Simulation summary

HSE run on InGa5Sb6 (P3m1) finished: calculated band gap = 0.40 eV
HSE run on MnNi7 (Fm-3m) (remark: doubtful: the run may have ended in a false, metastable or unconverged electronic or spin state) finished: shear modulus (Hill average) = 12.30 GPa, Young's modulus (Hill average) = 35.99 GPa, elastic constant C44 = 4.96 GPa